Calculated properties

Compound	Space group	System	Method	Remark	Result
Co	Fm-3m	surface step with line direction [010] on the (100) plane, unreconstructed, one layer high, from the vicinal (401) surface with terraces 6.9 Å wide, for the Co atom with 6 neighbours within 2.94 Å	DFT (PBEsol)	-	atomic shift from the bulk-truncated position perpendicular to the vicinal plane (positive toward the vacuum) -0.13 Å; mean bond strain with respect to the bulk crystal -3.0 %; occupied d-band center relative to the Fermi level -2.08 eV; on-site magnetic moment m 1.90 μ_B
PdSi	Pnma	(001)-oriented surface, MnP-type structure, axes b < a < c, 18.4 Å slab, relaxed in the 1×1 cell, cut between atomic planes 0.89 Å apart, with Si outermost on both sides, for the Pd atom 1.36 Å below the outermost atom	DFT (r2SCAN)	-	atomic displacement along the outward surface normal from the bulk-truncated position -0.02 Å; displacement parallel to the surface from the ideal bulk site 0.01 Å; QTAIM atomic charge -0.70 e; shortest Pd-Si interatomic distance 2.402 Å
CoAl	Pm-3m	(111)-oriented surface, 16.3 Å slab, relaxed in the 1×1 cell, cut between atomic planes 0.81 Å apart, with Al outermost on one side and Co on the other, on the side cut with Co outermost, for the Co atom 1.46 Å below the outermost atom	DFT (r2SCAN)	-	atomic displacement along the outward surface normal from the bulk-truncated position 0.01 Å; displacement parallel to the surface from the ideal bulk site 0.00 Å; QTAIM atomic charge -1.54 e; shortest Co-Al interatomic distance 2.428 Å
TiC	Fm-3m	(211) surface, 15.9 Å slab, relaxed in the 1×1 cell, a cut that shares one atomic plane's atoms between the two sides, with C outermost on one side and Ti on the other, on the side cut with Ti outermost, for the outermost Ti atom	DFT (r2SCAN)	may depend on the slab's thickness; r2SCAN probably overstates the clean faces' magnetism; the clean faces are a reconstruction, which may need heat to form	atomic displacement along the outward surface normal from the bulk-truncated position -0.17 Å; displacement parallel to the surface from the ideal bulk site 0.11 Å; QTAIM atomic charge 1.31 e; shortest Ti-C interatomic distance 2.025 Å; on-site magnetic moment m 0.47 μ_B
TaP	I41md	(100) surface, NbAs-type structure, 16.6 Å slab, relaxed in the 1×1 cell, a cut that shares one atomic plane's atoms between the two sides, with Ta and P outermost on both sides, on one of the slab's two faces, for the Ta atom 0.85 Å below the outermost atom	DFT (r2SCAN)	r2SCAN probably overstates the clean faces' magnetism; the clean faces are a reconstruction, which may need heat to form	atomic displacement along the outward surface normal from the bulk-truncated position -1.04 Å; displacement parallel to the surface from the ideal bulk site 1.40 Å; QTAIM atomic charge 1.00 e; shortest Ta-P interatomic distance 2.492 Å
AlN	P63mc	(11-22)-oriented surface, wurtzite structure, 18.4 Å slab, relaxed in the 1×1 cell, a corrugated cut whose sides interlock by 0.31 Å, with Al outermost on one side and N on the other, on the side cut with N outermost, for the N atom 0.94 Å below the outermost atom	DFT (r2SCAN)	may depend on the slab's thickness	atomic displacement along the outward surface normal from the bulk-truncated position 0.04 Å; displacement parallel to the surface from the ideal bulk site 0.22 Å; QTAIM atomic charge -2.21 e; shortest N-Al interatomic distance 1.784 Å; on-site magnetic moment m 0.15 μ_B
Pt	Fm-3m	(311)-oriented surface, 15.4 Å slab, relaxed in the 1×1 cell, cut between atomic planes 1.19 Å apart, for the outermost Pt atom	DFT (r2SCAN)	a lower, probably false magnetic state was set aside	atomic displacement along the outward surface normal from the bulk-truncated position -0.18 Å; displacement parallel to the surface from the ideal bulk site 0.20 Å; QTAIM atomic charge -0.04 e; minimum Pt-Pt distance 2.658 Å
HfN	Fm-3m	(111)-oriented surface, 15.7 Å slab, relaxed in the 1×1 cell, cut between atomic planes 1.31 Å apart, with N outermost on one side and Hf on the other, on the side cut with N outermost, for the N atom 2.44 Å below the outermost atom	DFT (r2SCAN)	r2SCAN probably overstates the clean faces' magnetism	atomic displacement along the outward surface normal from the bulk-truncated position -0.10 Å; displacement parallel to the surface from the ideal bulk site 0.00 Å; QTAIM atomic charge -1.85 e; shortest N-Hf interatomic distance 2.2 Å; on-site magnetic moment m 0.00 μ_B
Rh	Fm-3m	surface step with line direction [1-12] on the (110) plane, unreconstructed, one layer high, from the vicinal (11 9 -1) surface with terraces 10.9 Å wide, for the Rh atom with 8 neighbours within 3.20 Å	DFT (PBEsol)	-	atomic shift from the bulk-truncated position perpendicular to the vicinal plane (positive toward the vacuum) -0.07 Å; mean bond strain with respect to the bulk crystal -1.4 %; occupied d-band center relative to the Fermi level -2.52 eV
AlP	F-43m	(111) surface, 19.0 Å slab, relaxed in the 1×1 cell, cut between atomic planes 2.37 Å apart, with Al outermost on one side and P on the other, on the side cut with Al outermost, for the outermost Al atom	DFT (r2SCAN)	may depend on the slab's thickness	atomic displacement along the outward surface normal from the bulk-truncated position -0.08 Å; displacement parallel to the surface from the ideal bulk site 0.00 Å; QTAIM atomic charge 1.68 e; shortest Al-P interatomic distance 2.339 Å; on-site magnetic moment m 0.14 μ_B
Ni	Fm-3m	non-close-packed step running along [11-2] on the (111) surface, unreconstructed, one layer high, from the vicinal (132) surface with terraces 4.9 Å wide, for the Ni atom with 11 neighbours within 2.94 Å	DFT (PBEsol)	-	atomic shift from the bulk-truncated position perpendicular to the vicinal plane (positive toward the vacuum) 0.03 Å; mean bond strain with respect to the bulk crystal -0.3 %; occupied d-band center relative to the Fermi level -2.04 eV; on-site magnetic moment m 0.65 μ_B
RuAl	Pm-3m	kink in the step along [1-11] on the (110) surface, unreconstructed, from the vicinal (10 7 -2) surface with kinks 12.0 Å apart and terraces 8.9 Å wide, the sort of kink that has 0.5 more Al atoms than the crystal and its terraces would have, mean over the Ru atoms with 8 neighbours within 3.09 Å	DFT (PBEsol)	-	atomic shift from the bulk-truncated position perpendicular to the vicinal plane (positive toward the vacuum) -0.13 Å; mean bond strain with respect to the bulk crystal -2.2 %; occupied d-band center relative to the Fermi level -1.73 eV
Bi2Se3	R-3m	(0001)-oriented surface, tetradymite structure, 19.6 Å slab, relaxed in the 1×1 cell, cut between atomic planes 2.80 Å apart, with Se outermost on both sides, for the outermost Se atom	r²SCAN+rVV10	-	atomic displacement along the outward surface normal from the bulk-truncated position 0.00 Å; displacement parallel to the surface from the ideal bulk site 0.00 Å; QTAIM atomic charge -0.66 e; shortest Se-Bi interatomic distance 2.851 Å
W	Im-3m	surface step with line direction [-111] on the (211) plane, unreconstructed, one layer high, from the vicinal (523) surface with terraces 11.2 Å wide, for the W atom with 10 neighbours within 3.28 Å	DFT (PBEsol)	-	atomic shift from the bulk-truncated position perpendicular to the vicinal plane (positive toward the vacuum) -0.09 Å; mean bond strain with respect to the bulk crystal -1.7 %; occupied d-band center relative to the Fermi level -2.48 eV
NiAl	Pm-3m	step kink (step edge ∥ [1-11]) on the (110) surface, unreconstructed, from the vicinal (10 7 -2) surface with kinks 11.6 Å apart and terraces 8.5 Å wide, the sort of kink that has 0.5 fewer Al atoms than the crystal and its terraces would have, mean over the Al atoms with 10 neighbours within 2.98 Å	DFT (PBEsol)	-	atomic shift from the bulk-truncated position perpendicular to the vicinal plane (positive toward the vacuum) 0.08 Å; mean bond strain with respect to the bulk crystal 0.7 %